| Crystal | Symmetry | System | Theory | Remark | Result |
|---|---|---|---|---|---|
| IrO₂ | #136 | magnesium diffusion via vacancies, substituting for Ir, as a complex with a vacant Ir site | DFT (r2SCAN) | a structure wasn't relaxed in its final electronic state | Q_Bader(Mg), lowest-energy state 1.76 e; local magnetic moment on Mg in the most stable configuration 0 μ_B; relaxation volume in the lowest-energy state -4.3 Å3; d_min(Mg-O) in the lowest-energy configuration 2.01 Å |
| MoSi₂ | #139 | Mg_Mo | DFT (r2SCAN) | - | partial charge on magnesium from Bader analysis 1.63 e; Mg magnetic moment 0 μ_B; minimum Mg-Si distance 2.68 Å; minimum Mg-Mo distance 3.18 Å |
| α-Al₂O₃ | #167 | nearest-neighbor Mg_Al–N_O pair, charge +2, atom: Mg with 5 O at 1.87 to 2.13 Å and 1 N at 2.13 Å, part of the defect | DFT (r2SCAN) | - | ground-state Bader charge of Mg 1.65 e |
| rocksalt MgO | - | nearest-neighbor Ga_Mg–V_Mg pair, q = -1 | DFT (r2SCAN) | - | Bader atomic charge at a single Mg site (distance to defect centre: 4.3 Å) 1.67 e; Mg Bader charge averaged over 2 atoms located 4.5 Å from the center of the defect 1.67 e; Mg Bader charge averaged over 2 atoms located 5.3 Å from the center of the defect 1.67 e |